Computed values

- NbOI2-structured monolayer TaOI2, structural relaxation initialized in a polar state: r2SCAN (remark: the same calculation in r2SCAN+rVV10 missed its lab check; it has no polar well) δM along the M–O chain axis 0.000 Å